Calculated properties

crystal & system & functional & remark & result \\
\hline
Ge(100)-(2×1), with one OH and one H on each dimer, and every OH on the same side of the row & etch step (*Ge)2(*GeH)Ge(OH) + HF(g) → (*Ge)(*GeH)GeF(OH) + *GeH (HF breaking the Ge-Ge back bond), at the Ge that starts bonded to O at 1.80, Ge at 2.44, Ge at 2.45 and Ge at 2.52 Å, whose 2.44 Å bond breaks, 1.28 nm² cell & rev-vdW-DF2//r2SCAN+rVV10 & not checked against measurements & binding energy of the reactant to the surface (negative if bound) -0.79 eV; ΔE_rxn from isolated reactants to product -0.04 eV \\
α-cristobalite SiO2(101) with 4.9 Q3 silanols (single Si-OH) per nm² & reaction O-GeCl3* + Sb(SiMe3)3 → O-GeCl2(Sb(SiMe3)2)* + SiMe3Cl (ligand swap with a co-reactant; following O-H* + GeCl4 → O-GeCl3* + HCl; the grafted Ge is bonded to one O of the surface), cell cross-section 1.63 nm² parallel to the surface & r2SCAN+rVV10 & not checked against measurements; that state lies past the path's highest saddle & binding energy before reaction (negative if bound) -1.00 eV \\